Simulation summary

We ran DFT (PBEsol) on SrLaZn2Ga2 (P-3m1, #164) and found that its DOS within ~0.2 eV of EF is 0.442 states/eV per atom, its Hill-averaged shear modulus GH is 33.51 GPa, its modulus of elasticity (Hill average) is 82.17 GPa, its stiffness matrix element C11 is 121.4 GPa, its stiffness matrix element C12 is 14.68 GPa and its stiffness matrix element C13 is 33.70 GPa.
When LaIrGa3 (I4mm, #107) (lattice parameters set to LaNiGa3 values) is calculated with optB88-vdW, the DOS within ~0.2 eV of EF is 0.566 states/eV per atom.
When MoNi5 (Cmmm) (at 8 GPa) is calculated with DFT-LDA, the DOS within ~0.2 eV of EF is 0.832 states/eV per atom.
When IrRhZnAl (F-43m, #216) (biaxially strained by -2.4% in the (110) plane) is calculated with hybrid DFT (HSE06), the DOS within ~0.2 eV of EF is 0.184 states/eV per atom, the mean Fermi velocity ⟨vF⟩ is 12.16 10⁵ m/s, the strain energy is 22.78 meV/atom and the half-trace of the in-plane stress tensor (compression negative) is -12.10 GPa.